Task: estimate the r2SCAN meta-GGA result for orthorhombic La2Sc2O4SeS (Amm2) (remark: doubtful: the cell and its end members may not have kept one structure).
Answer: energy of mixing from LaScO2Se and LaScO2S in the Cmcm structure 2.669 meV/atom